Calculated properties

crystal & system & theory & remark & result \\
\hline
2H-MoTe2 (P63/mmc) substitutionally doped with niobium to 2.6×10²⁰ cm⁻³ (2% of the molybdenum sites) & bulk layered compound, periodic impurities in the neutral charge state, lattice vectors from r2SCAN+rVV10 before doping, SOC off & TASK on r²SCAN+rVV10 geometries & not checked against measurements & valence band maximum minus Fermi energy for the pristine crystal with an equal number of holes in the rigid-band picture 0.090 eV; rigid-band density of states at the Fermi level of the undoped host at the same hole concentration 5.7e+21 per eV per cm³ \\
P-4m2 phase of InAlP2 in which beryllium substitutes for 12.5% of the indium atoms (1.4×10²¹ dopants per cm³) & ordered alloy, neutral dopants in a periodic supercell, undoped r2SCAN lattice parameters, without SOC & LAK on r²SCAN geometries & not checked against measurements & distance of EF below the VB edge (undoped host, equal number of holes, jellium countercharge) 0.279 eV \\
BAs (F-43m) with C on 1.56% of the As sites (5.7×10²⁰ cm⁻³) & periodic array of neutral dopants, at the undoped r2SCAN lattice, no spin-orbit coupling & LAK on r²SCAN geometries & not checked against measurements & distance of EF below the VB edge (undoped host, equal number of holes, jellium countercharge) 0.249 eV \\
In-site-doped InSb (F-43m) with 4.5×10²⁰ Ca atoms per cm³ (3.12% of that sublattice) & neutral dopants in a periodic supercell, lattice constants fixed at the undoped r2SCAN+rVV10 values, without SOC & HSE06 on r²SCAN geometries & not checked against measurements & valence band maximum minus Fermi energy for the pristine crystal with an equal number of holes in the rigid-band picture 0.203 eV; rigid-band density of states at the Fermi level of the undoped host at the same hole concentration 3.5e+21 per eV per cm³ \\
heavily magnesium-doped AlAs (F-43m, 1.4×10²¹ dopant atoms/cm³ on 6.25% of the aluminum sites) & non-SOC calculation, ordered array of neutral impurities, host at its undoped r2SCAN lattice constants & TASK on r²SCAN geometries & not checked against measurements & distance of EF below the VB edge (undoped host, equal number of holes, jellium countercharge) 0.231 eV \\
heavily beryllium-doped AlP (F-43m, 1.5×10²¹ dopant atoms/cm³ on 6.25% of the aluminum sites) & non-SOC calculation, ordered array of neutral impurities, host at its undoped r2SCAN lattice constants & HSE06 on r²SCAN geometries & not checked against measurements & distance of EF below the VB edge (undoped host, equal number of holes, jellium countercharge) 0.219 eV \\
Tl-doped Si3Ge (P-4m2, 1.04% of Si sites substituted, 3.8×10²⁰ cm⁻³) & chemically ordered alloy, neutral supercell dopants, site coordinated by 2 Si + 2 Ge, host r2SCAN lattice constants, mm2 site symmetry, SOC neglected & r²SCAN & not checked against measurements; another form is close in energy, and other methods may prefer it & εv − εF 0.159 eV; energy difference between the conduction band edge and the Fermi level (Ec − EF) 0.575 eV \\
InSb (F-43m) with C on 3.12% of the Sb sites (4.5×10²⁰ cm⁻³) & periodic array of neutral dopants, at the undoped r2SCAN+rVV10 lattice, no spin-orbit coupling & TASK on r²SCAN geometries & not checked against measurements & εv − εF 0.190 eV; energy difference between the conduction band edge and the Fermi level (Ec − EF) 0.361 eV \\